Simulation summary

We ran r2SCAN+rVV10 on a statistically disordered mixed crystal of Hg₀.₈₆₇Ti₀.₁₃₃Se (space group F4̄3m, #216) and found that its formation energy per atom is -0.32 eV per atom.
When a random alloy of PtSeS (space group P-3m1) is calculated with r2SCAN+rVV10, the formation energy per atom is -0.43 eV per atom.
When a statistically disordered mixed crystal of Y₀.₇₃₃Sr₀.₂₆₇Ge (space group Cmcm, #63) is calculated with DFT-r2SCAN, the formation energy per atom is -0.85 eV per atom.
We ran DFT-r2SCAN on a statistically disordered mixed crystal of Ti₀.₂₅Sc₀.₇₅Au₄ (space group I4/m, #87) and found that its formation energy per atom is -0.52 eV per atom.
When a random alloy of Al3BC3 (space group R-3m) is calculated with DFT-r2SCAN (remark: The cell didn't keep the structure that is given, since its atoms lie 0.30 Å (rms) from their sites, so its values are those of a distorted form), the formation energy per atom is -0.02 eV per atom.
We ran r2SCAN+U on a statistically disordered mixed crystal of Ni₂Ge₀.₂₅Fe₀.₇₅O₄ (space group Fd3̄m, #227) and found that its formation energy per atom is -1.39 eV per atom.
When triclinic MoCsH₂Br₈ (space group P1̄, #2) is calculated with r2SCAN+U+rVV10, the formation energy per atom is -0.69 eV per atom.
We ran DFT-r2SCAN on tetragonal Ca₂Sr₂P₂O (space group I4/mmm, #139) and found that its formation energy per atom is -1.93 eV per atom.